First-principles data

compound; symmetry; case; theory; remark; result
Ti2FeIr2PdZn2; P-4m2, #115; -; HISS; -; density of states within about 0.4 eV of the Fermi level 0.154 states/eV per atom
Y2Pt3Cu; P63/mmc; -; HISS; -; density of states within about 0.4 eV of the Fermi level 0.309 states/eV per atom
TiMo3Te8; Pmm2, #25; V(Mo)^{×} (site 3 of 3), supercell size: 24 atoms; hybrid DFT (HSE06); -; density of states within about 0.4 eV of the Fermi level 0.316 states/eV per atom
Ca3CoRhO6; R-3c, #167; V(Co)^{×}, supercell size: 44 atoms; DFT-PBEsol; doubtful: the run may have ended in a false, metastable or unconverged electronic or spin state; "density of states within about 0.4 eV of the Fermi level 0.542 states/eV per atom; spin polarisation near the Fermi level -35.41 %"
Au3Ag3Ga; P63/m, #176; Cd(Ga), 1 in every 4 substituted; r2SCAN+SOC; -; density of states within about 0.4 eV of the Fermi level 0.270 states/eV per atom
Rb2NaVF6; Fm-3m; -; DFT-PBEsol; -; "density of states within about 0.4 eV of the Fermi level 0.419 states/eV per atom; spin polarisation near the Fermi level 100 %; largest spin moment on one atom 1.609 μB"
Sc8As4S3; C2/m, #12; In(Sc) (next to 3 As and 2 S), dopant: In, 12.5%; hybrid DFT (HSE06); -; density of states within about 0.4 eV of the Fermi level 0.276 states/eV per atom
Zr3SnN; Cmcm, #63; Ti(Sn), 1 in every 6 substituted; r2SCAN+SOC; -; density of states within about 0.4 eV of the Fermi level 0.551 states/eV per atom
Ni2Cu7; P-31m, #162; -; hybrid DFT (HSE06); -; density of states within about 0.4 eV of the Fermi level 0.330 states/eV per atom
Rh2CuAl; P4/mmm, #123; -; r2SCAN+SOC; -; density of states within about 0.4 eV of the Fermi level 0.807 states/eV per atom
Ag2CdAlTe4; C2, #5; -; DFT (r2SCAN); -; density of states within about 0.4 eV of the Fermi level 0.520 states/eV per atom
Ca4Cu; P-1; neutral Ca vacancy (7-fold site), 30-atom cell; DFT-PBEsol; -; density of states within about 0.4 eV of the Fermi level 0.978 states/eV per atom